formula & system & method & remark & angle of its flight from the normal (as the HfS2 comes clear) [degrees] & kinetic energy of its lateral motion (as the HfS2 comes clear) [eV] & kinetic energy of its rotation and vibration (as the HfS2 comes clear) [eV] & kinetic energy of the slab (as the HfS2 comes clear) [eV] & largest displacement in the slab (as the HfS2 comes clear) [Å] \\
\hline
reconstructed bare monoclinic HfO$_2$(001), then sulfur-substituted (S for O, 8.5 per 100 Å²) & recoil ejection of Hf from the surface, single MD trajectory, 14.1 eV outward normal recoil of Hf (2 Hf-O, 4 Hf-S surface bonds, depth 1.38 Å below the top atom), cell area 1.06 nm², 0 K & r²SCAN molecular dynamics & may be off, as the trajectory didn't conserve energy well & 28 & 0.14 & 0.90 & 2.49 & 1.47 \\